## Ga2Ti6C in Fm-3m, #225, (111)-oriented surface, 18.7 Å film
DFT (PBEsol) results
work function: 4.28 eV

## hexagonal tungsten disilicide in P6222, #180, tin-for-silicon substitution, 2.78% Sn
hybrid DFT (HSE06) results
calculated widest gap near the Fermi level: 0.384 eV
calculated gap between filled and empty levels: 0.384 eV
measured: WSi2 (hexagonal, P6222): band gap 0.4 eV (film, thermal gap from intrinsic region above 800 K, metastable phase, sheet resistivity vs temperature)